With HSEsol, we obtain for Mg3BePo4 (I-42m) a calculated VBM–CBM gap of 1.81 eV.
Calculations on BaPtF4 (I4/mcm) with DD-r2SCANH with spin-orbit coupling yield a calculated VBM–CBM gap of 6.61 eV.
With HSE06, we obtain for CaBe2P2 (P-3m1) a calculated VBM–CBM gap of 1.37 eV.
Calculations on TiFeP (Pnma) with GGA-PBE yield a calculated VBM–CBM gap of 0.00 eV.